harmonic transition-state theory on optB88-vdW//rev-vdW-DF2 predicts that cyclo[C(CH3)CH2CH2CH2CHCH]* → cyclo[C(CH3)CH2CH2CHCHCH]* + H* on Mo(110) (remark: the same calculation in rev-vdW-DF2 missed its lab check on barriers) has a log10 k_fwd (s⁻¹) at 200 °C of 11.0, a log10 k_fwd (s⁻¹) at 300 °C of 11.4, a log10 k_fwd (s⁻¹) at 400 °C of 11.7 and a common logarithm of the rate constant of the back reaction in s⁻¹ per site, at 300 °C and unit coverages of 5.4. harmonic transition-state theory on r²SCAN+rVV10//rev-vdW-DF2 predicts that the reaction Al(CH3CH(CH2)CH3)2Cl* → Al(CH3CH(CH2)CH3)Cl* + CH3CH(CH2)CH3* on Al-terminated Al3Ti(110) (remark: the same calculation in rev-vdW-DF2 missed its lab check on barriers; the saddle has no imaginary mode on a rigid slab) has a log10 k_fwd (s⁻¹) at 200 °C of 10.6, a log10 k_fwd (s⁻¹) at 300 °C of 10.9, a log10 k_fwd (s⁻¹) at 400 °C of 11.1, a common logarithm of the rate constant of the back reaction in s⁻¹ per site, at 300 °C and unit coverages of 9.1 and a log10 of the reactive uptake coefficient per gas-surface collision at T = 300 °C of 0.0. harmonic transition-state theory on rev-vdW-DF2 gives AlH2(N(CH3)3)(a) → AlH(N(CH3)3)(a) + H(a) on ruthenium(0001) (remark: this method missed its lab check on barriers) a log10 k_fwd (s⁻¹) at 200 °C of 12.8, a log10 k_fwd (s⁻¹) at 300 °C of 13.0, a log10 k_fwd (s⁻¹) at 400 °C of 13.1 and a common logarithm of the rate constant of the back reaction in s⁻¹ per site, at 300 °C and unit coverages of 12.4. harmonic transition-state theory on RPBE//rev-vdW-DF2 gives the reaction RhCp(CO)2* → Rh(CO)2* + (Cp)* on Rh(111) precovered with 5.7 NH per nm² (1.57 nm² cell) (remark: the barrier may be too high, as the path starts above the reactants' lowest state; DFT didn't follow the whole path; may be too fast, as any rise to the separated fragments isn't counted) a log10 k_fwd (s⁻¹) at 200 °C of 0.7, a log10 k_fwd (s⁻¹) at 300 °C of 2.8, a log10 k_fwd (s⁻¹) at 400 °C of 4.3 and a decadic logarithm of the reactive sticking coefficient at 300 °C in the absence of blocking by the layer of -11.7. harmonic transition-state theory on r²SCAN+rVV10//rev-vdW-DF2 gives CH2F2* → CHF2* + H* on Ir(211) (remark: the same calculation in rev-vdW-DF2 missed its lab check on barriers) a log10 k_fwd (s⁻¹) at 200 °C of 10.0, a log10 k_fwd (s⁻¹) at 300 °C of 10.3, a log10 k_fwd (s⁻¹) at 400 °C of 10.5, a common logarithm of the rate constant of the back reaction in s⁻¹ per site, at 300 °C and unit coverages of 0.9 and a log10 of the reactive uptake coefficient per gas-surface collision at T = 300 °C of -1.3. harmonic transition-state theory on optB88-vdW//rev-vdW-DF2 gives the splitting of surface-bound NO into adsorbed nitrogen and oxygen atoms on Al/Sc-terminated Al3Sc(111) (remark: the same calculation in rev-vdW-DF2 missed its lab check on barriers) a log10 k_fwd (s⁻¹) at 200 °C of 11.8, a log10 k_fwd (s⁻¹) at 300 °C of 12.1, a log10 k_fwd (s⁻¹) at 400 °C of 12.3 and a common logarithm of the rate constant of the back reaction in s⁻¹ per site, at 300 °C and unit coverages of -20.2. harmonic transition-state theory on r²SCAN+rVV10//rev-vdW-DF2 predicts that dissociation of adsorbed MoO2Br into MoO2* and Br* on Si-terminated t-MoSi2(112) (tetragonal) (remark: the same calculation in rev-vdW-DF2 missed its lab check on barriers; the surface itself rearranges) has a log10 k_fwd (s⁻¹) at 200 °C of 9.9, a log10 k_fwd (s⁻¹) at 300 °C of 10.3 and a log10 k_fwd (s⁻¹) at 400 °C of 10.6.